thermal ALD of Ru on Ru(0001) from Ru(C6H6)(tmm), then N2O (doses: 10 Pa for 2 s then 100 Pa for 10 s, with 5 s purges, tmm: trimethylenemethane) was studied in a mean-field microkinetic model on optB88-vdW//rev-vdW-DF2 (worse than guessing on published processes) (remark: this model missed its lab check; the model has no sink for the precursor's carbon, so any that stays limits growth; self-limited growth), where its net Ru growth per cycle at 400 °C equals 3.9 atoms/nm².